Calculated properties

Calculations on AgAlGeS4 [I-4] with TM yield a hole eff. mass (directional harmonic avg.) of 1.205 m_0.
Calculations on Zr2VAl3 [R-3m] (+1.2% uniaxial strain along [0001]) with r2SCAN meta-GGA yield a lattice parameter a of 5.296 angstrom, a cell length c of 13.22 angstrom, a volumetric mass density of 4.877 g/cc, an avg. NN distance r_NN of 2.805 angstrom, a shortest V nearest-neighbour distance of 2.681 angstrom and a maximum first-shell V–neighbour separation r_max of 2.681 angstrom.
Calculations on TiHfNiAu [P4mm] with optB88-vdW yield a density of states N(E) averaged over approximately E_F ± 0.2 eV of 0.657 states/eV per atom and an average v_F of 3.315 10⁵ m/s.
Calculations on IrSn2 [Fm-3m] with HSE12 yield a density of states N(E) averaged over approximately E_F ± 0.2 eV of 0.326 states/eV per atom and an average v_F of 9.413 10⁵ m/s.
Calculations on GeClBr [C2/m] (at p = 1 GPa) with DFT-LDA yield a volume per atom of 24.6 Å^3/atom.
With r2SCAN meta-GGA, we obtain for CaHN [Ama2] a highest phonon frequency at q = 0 for the cell used in the calculation of 3281 cm-1.
With r2SCAN meta-GGA, we obtain for YB2C2 [I4/mcm] a heat of formation of -0.58 eV/atom.
Calculations on NaGeO6I [P312] ((0001) biaxial strain, ε = -2%) with HSE06 hybrid DFT yield a lattice parameter a of 4.896 angstrom, a cell length c of 5.333 angstrom, a volumetric mass density of 4.778 g/cc, an avg. NN distance r_NN of 1.929 angstrom, a shortest I nearest-neighbour distance of 1.864 angstrom and a maximum first-shell I–neighbour separation r_max of 1.864 angstrom.
Calculations on In3Ga2P2Sb3 [C2] (+1.6% biaxial strain in the (010) plane, other dimensions held) with r2SCAN meta-GGA yield an avg. NN distance r_NN of 2.543 angstrom, a shortest Sb nearest-neighbour distance of 2.673 angstrom and a maximum first-shell Sb–neighbour separation r_max of 2.859 angstrom.
Calculations on PdAuO2 [P63/mmc] with DFT (PBEsol) yield a volume per atom of 14.1 Å^3/atom.
Calculations on AlRhH6 [R-3m] with HSE06 hybrid DFT yield a calculated band gap of 0.00 eV.
Calculations on CsYHgF6 [P312] with DFT (PBEsol) yield a static relative permittivity of 7.4.
Calculations on NbRu4Zn2Ge [P4/mmm] with r2SCAN meta-GGA yield a heat of formation of -0.28 eV/atom.
Calculations on TaCu2Al [P4/mmm] with DFT-LDA yield a density of states N(E) averaged over approximately E_F ± 0.2 eV of 0.687 states/eV per atom and an average v_F of 3.561 10⁵ m/s.
Calculations on BaMnNiSbAs [C222_1] with vdW-DF-cx yield a density of states N(E) averaged over approximately E_F ± 0.4 eV of 0.693 states/eV per atom, a spin polarization P close to the Fermi level of 6.11 % and a maximum spin magnetic moment on a single atom of 3.021 Bohr magnetons.
With DFT (PBEsol), we obtain for HgMg3Te4 [Amm2] a minimum optical phonon frequency ω_min at the Γ point (imaginary modes negative) of 23.29 cm-1.
Calculations on Ga3AlPSb3 [Cm] (-2% biaxial strain in the (010) plane) with B1WC yield a calculated minimum direct band gap of 0.761 eV.
Calculations on TiMo5Ge2 [P-4m2] with HSE06 hybrid DFT yield a heat of formation of -0.32 eV/atom.
Calculations on Hf2CN [Pmma] (fixed Nb2CN cell) with DFT (PBEsol) yield a total EPC strength λ of 0.452 and an electronic mean free path ℓ at 300 K of 7.726 nm.
Calculations on In4PAsSb2 [R3m] with optB88-vdW yield a calculated band gap of 0.00 eV.
With r2SCAN meta-GGA, we obtain for GaAl4P5 [I-4] a heat of formation of -0.70 eV/atom.
With r2SCAN meta-GGA, we obtain for Zr2AgZn [Pmm2] a volume per atom of 19.1 Å^3/atom.
With MACE-MPA-0 (machine-learned potential), we obtain for HfZrRu2Sb2 [P-4m2] (ε = +2.4% along [110], all other strain components zero) a minimum optical phonon frequency ω_min at the Γ point (imaginary modes negative) of 91.40 cm-1.
With r2SCAN meta-GGA, we obtain for CrNi3Zn2 [P4/mmm] (fixed MoNi3Zn2 cell) a density of states N(E) averaged over approximately E_F ± 0.2 eV of 0.724 states/eV per atom.